Calculated properties

- Ge₄OF₆ (R3): r²SCAN+rVV10 (remark: doubtful) hole mass (harmonic mean over directions) 2.954 m_e
- C₉H₉ClO₃ (P2₁), external pressure of 1.5 GPa: r2SCAN calculated band gap 3.3 eV
- Au₆Sn₅ (C2/c), biaxial ε_∥ = +1.5%, (001) plane: PET-OMat-S (machine-learned potential) volume 24 Å³ per atom
- ordered Zn₀.₇₅Hg₀.₂₅Se (Pmm2): HSE06 (remark: doubtful: it includes the strain energy of another functional's geometry) formation energy -0.7 eV per atom
- Ca₄H₆BrCl (C2/m), uniaxially strained by -3% along [010]: PBEsol volume 14 Å³ per atom
- CaPb₂Te₃ (I4/mmm): SevenNet-l3i5 (machine-learned potential) formation energy -0.8 eV per atom
- NbMn₂Te₆ (C2/m), keeping the NbTi₂Te₆ lattice: r²SCAN+rVV10 net magnetic moment 0.6 μB per atom
- SrCoSb (P6₃/mmc), keeping the SrPdSb lattice: r2SCAN density of states within about 0.2 eV of the Fermi level 1.350 states/eV per atom, spin polarisation near the Fermi level -90.20 %, largest spin moment on one atom 1.827 μB